DFT results

Zn₁₁Pr₃ (space group Immm) was studied in r2SCAN, where its ħω_p,a equals 4.1 eV, its ħω_p,b equals 2.7 eV and its plasma frequency ωp along c equals 3.1 eV.

Zr₂CN (space group P4/mmm) was studied in r2SCAN, where its plasma frequency equals 6.2 eV, its ⟨v_F²⟩^(1/2) equals 0.89 ×10⁶ m/s, its N(EF) for both spins equals 0.23 per eV per atom, its electron-phonon coupling strength equals 0.49, its λtr equals 0.60 and its energy below which phonons contribute 50% of the transport coupling constant λtr equals 32 meV.

Within PBEsol with spin–orbit coupling, Sc3As2Te (space group I4/mmm) is found to have a plasma frequency of 4.0 eV, a ⟨v_F²⟩^(1/2) of 0.64 ×10⁶ m/s, a N(EF) for both spins of 0.31 per eV per atom, an electron-phonon coupling strength of 0.24, a λtr of 0.30 and an energy below which phonons contribute 50% of the transport coupling constant λtr of 22 meV.

NdIrGe (space group Pnma) was studied in r2SCAN, where its ħω_p,a equals 3.6 eV, its ħω_p,b equals 4.2 eV and its plasma frequency ωp along c equals 3.2 eV.